{"compound": "rubidium silver bismuth chloride (Rb2AgBiCl6)", "space_group": "I4/m, No. 87", "method": "HSE06", "calculated largest gap near E_F [eV]": 3.190, "calculated E_LUMO − E_HOMO [eV]": 3.190}